Simulation summary

NiAl in Pm-3m, In randomly substituted for Al, c = 6.1/100 per lattice site, or 12% relative to Al sites only, static ions, directional average by r2SCAN + Kubo-Greenwood on PBEsol geometries (remark: the extrapolation to zero broadening is over 20% unsure) => residual (zero-temperature) resistivity 3.0 μΩ-cm, residual electrical resistivity normalized by defect concentration 0.49 μΩ cm per % of sites
HfO2 in Pca21, Mg on Hf's site next to N on O's site, charge +2, spin 1/2, on the O site with 3 Hf at a mean 2.10 Å, about C1 symmetry, nucleus: Hf with 6 O at 2.05 to 2.22 Å and 1 N at 2.31 Å, 2.31 Å from the atom with the most spin by hybrid DFT (HSE06) (remark: the electron may be partly the host's own) => atomic spin population (Voronoi partitioning) 0.006 electrons, atomic d spin population ρ_d (PAW sphere) 0.005 electrons
Au(001)/P4mm-PbZr0.5Ti0.5O3(001)/Au(001) junction in short circuit, 16 cation planes thick, ending in (Zr,Ti)O2 below and PbO above, ordered alloy, fcc Au strained to fit the film, abrupt single-domain model, polarized toward the top interface by r2SCAN+rVV10 (remark: not checked against measurements) => zero-field polarization along the film normal for the mid-film geometry 75.6 μC/cm², out-of-plane strain at the film centre with respect to bulk constrained to the same in-plane lattice -0.9 %, mean bulk cation–anion polar displacement along the out-of-plane direction 0.42 Å
Zr(N(CH3)2)3(SiH3) + HN(CH3)2 product channel of the gas-phase Zr(N(CH3)2)4 + SiH4 reaction by ωB97X-D3(BJ) => entropy change from separated reactants to the transition state on the singlet potential energy surface at 298 K and 1 bar -142.1 J/(mol K), change in zero-point energy on going from the free reactants to the singlet transition state 1.7 kJ/mol
CH2C(CH2)NC* on SiCl-precovered Ni-terminated δ-Ni2Si(100) (cell axes ordered b < a < c, 8.6 SiCl per nm²), simulation cell of 1.05 nm² in the surface plane by rev-vdW-DF2 (remark: this method missed its lab check on clean surfaces; the layer has a lower arrangement that the search missed) => formation energy relative to CH4(g), NH3(g) and H2(g) 8.29 eV
fcc Cu symmetric tilt Σ5 (310)/[001] GB with Re solute, solute coverage of one atom per 0.81 nm² by DFT (r2SCAN) (remark: only its sign was checked against measurements) => effect of solute on work of separation, per solute atom, Rice-Wang (positive = cohesion-enhancing, negative = embrittling), without solute rearrangement to other surface sites 1.32 eV, ΔW_sep per unit area, no solute redistribution after cleavage 0.26 J/m2
amorphous Al2O3/amorphous InGa3Zn2O8 heterostructure, In atom (bonded to 5 O at 2.00 to 2.23 Å; 2.8 Å from the defect's centre; 1.6 Å into the amorphous InGa3Zn2O8 from the interface) at an O vacancy with added 2 H (charge +4; 0.4 Å into the amorphous Al2O3 from the interface) in a stack by r2SCAN ΔSCF on HSE06 geometries (remark: atoms' shifts narrowly missed their lab check; one small model of the interface; includes a wider rearrangement of the stack; an unsure alignment; the passivant doesn't stay bonded at the defect) => defect-induced shift in the In 3d binding energy of the same atom 1.19 eV
amorphous phase of In-Ga-Zn-O with 2:3:1 cation stoichiometry, O atom (neighbours Ga at 1.81 Å (which has 3 O), Zn at 1.95 Å (4 O), In at 2.14 Å (5 O); 1.96 Å from the defect) at an O vacancy holding one H (charge +1; as H on metal; the missing O was bonded to 1 In, 2 Ga and 1 Zn; nearest metals Ga at 1.8 Å, Zn at 2.2 Å, In at 2.4 Å, Ga at 3.1 Å and Zn at 3.5 Å) by DFT (r2SCAN) (remark: such values missed their lab check; a learned potential made the glass; includes a lasting rearrangement of the glass) => ¹⁷O quadrupolar coupling constant C_Q 5.13 MHz, quadrupolar asymmetry parameter η_Q 0.20
α-cristobalite SiO2(101) with 4.9 single silanols per nm², band of the O-H stretch of OH bonded to Y (one mode per cell) at the reacting site before the step Y-O-H* + HfCl4 → Y-O-HfCl3* + HCl (earlier: YCp3 binds at O-H and loses Cp as CpH, then H2O replaces the grafted group's Cp with OH, releasing CpH (twice)), 1.6 nm² cell by r2SCAN+rVV10 (remark: one OH had gained or lost an atom beforehand, which the equation doesn't show) => mean internuclear distance r of the bonds taking part in the stretch 0.954 Å
amorphous In-Zn oxide (In:Zn = 1:2), O atom (of those within 4 Å) whose 1s level changes most at an O vacancy holding two H (charge 0) by LAK on r2SCAN geometries (remark: such values missed their lab check; a learned potential made the glass; some sites include a lasting rearrangement of the glass) => site-averaged magnitude of C_Q for ¹⁷O (8 sites) 3.42 MHz, smallest magnitude of C_Q = e²qQ/h for ¹⁷O among 8 sites 1.60 MHz, ¹⁷O C_Q magnitude (max of 8 sites) 5.36 MHz, 1σ width of the distribution of oxygen-17 quadrupolar coupling (C_Q) magnitudes over 8 sites 1.15 MHz, site-averaged magnitude of C_Q for ¹⁷O coordinated to 2 In and 1 Zn (3 sites) 4.03 MHz, site-averaged magnitude of C_Q for ¹⁷O coordinated to 2 In and 2 Zn (3 sites) 2.66 MHz
TiN(111), with a full layer of NH in the places of the next N, reaction N-H* + SiH(NMe2)3 → N-SiH(NMe2)2* + HNMe2 (first ligand exchange), 0.93 nm² cell by RPBE//r2SCAN+rVV10 (remark: not checked against measurements) => reactant adsorption energy (negative if bound) 0.40 eV, energy of reaction between isolated reactants and isolated products 0.61 eV, ΔE_rxn from the separated reactants to the adsorbed products, prior to desorption 0.88 eV, energy of desorption of the gaseous product -0.27 eV
4H-SiC, carbon vacancy defect adjacent to gallium incorporated on the silicon sublattice, 4H polytype, charge 0, spin 1/2, on the hexagonal site of Si and the quasi-cubic site of C, about Cs symmetry, nucleus: Si with 3 C at 1.87 to 1.91 Å, 3.19 Å from the atom with the most spin, mean of 2 alike by hybrid DFT (HSE06) (remark: the isotropic part lacks core polarization) => smallest-magnitude principal value of the ²⁹Si hyperfine tensor -79.9 MHz, ²⁹Si A-tensor principal component of second-largest magnitude -82.3 MHz, ²⁹Si A-tensor eigenvalue of greatest magnitude -109 MHz
reaction Hf(MeCp)(NH3)* → Hf(MeCp)(NH2)* + H* on Hf/N-terminated HfN(100) by harmonic transition-state theory on optB88-vdW//rev-vdW-DF2 (remark: the same calculation in rev-vdW-DF2 missed its lab check on barriers; the barrier may be too low, as DFT didn't follow the whole path) => log10 k_f(200 °C) in s⁻¹ 10.8, log10 k_f(300 °C) in s⁻¹ 11.0, log10 k_f(400 °C) in s⁻¹ 11.2, 300 °C reverse rate constant per site at unit coverages, log10(k/s⁻¹) -7.6
diamond-cubic Ge, cadmium on a lattice site, at the measured lattice, charge -1, spin 1/2, about Cs symmetry, nucleus: Ge with 3 Ge at 2.42 to 2.43 Å and 1 Cd at 2.51 Å, 4.15 Å from the atom with the most spin by DD-PBE0 on HSE06 geometries (remark: probably depends on the cell's size; sensitive to the k-mesh; rough, as it's sensitive to the k-mesh; the isotropic part lacks core polarization) => isotropic ⁷³Ge hyperfine constant 2.55 MHz, b(⁷³Ge) (hyperfine tensor with A∥ = a + 2b) -0.31 MHz
a single Pt adatom on Ir(111) under 1.5% of biaxial tension by transition-state theory on PBEsol with r2SCAN+rVV10's prefactor (remark: not checked against measurements) => hopping rate per path in the easiest direction at 25 °C 8.2e+07 s⁻¹, hopping rate per path in the easiest direction at 100 °C 6e+08 s⁻¹, hopping rate per path in the easiest direction at 250 °C 5.8e+09 s⁻¹, hopping rate per path in the easiest direction at 400 °C 2e+10 s⁻¹
hydroxylated α-Al2O3(0001) surface bearing 15.3 bridging OH per nm², reaction O-H* + TiCp(NMe2)3 → O-Ti(C5H5)(NMe2)2* + HNMe2 (first ligand exchange), periodic cell with a 1.37 nm² cross section by HSE06-D3(BJ)//r2SCAN+rVV10 (remark: r2SCAN+rVV10 missed its lab check on barriers; a lower path may exist; includes a rearrangement after desorption) => overall barrier height including desorption, max(E_j − E_i) over all states i and later states j 1.56 eV